At the r2SCAN+rVV10 level, a surface O atom (bonded to H and Si, and to Ga of the adsorbate; donating an H bond to O; 0.1 Å below the adsorbate-free surface's top heavy atom) beside the adsorbed product of the step O-GaEt2* + O3 → O-GaEt(OOOEt)* (earlier: GaEt3 binds at O-H and loses Et as C2H6) on α-cristobalite SiO2(101) surface with 4.9 single silanol groups per nm² (adsorbed at a surface density of 0.61 × 10¹⁴ per cm²) (remark: the product may have lower forms) shows a bonded O–H distance of 0.97 Å, a bonded O–Si distance of 1.67 Å, a r(O_surf–Ga_ads) of 2.14 Å and a length of the hydrogen bond donated to oxygen, measured between H and the acceptor of 2.27 Å.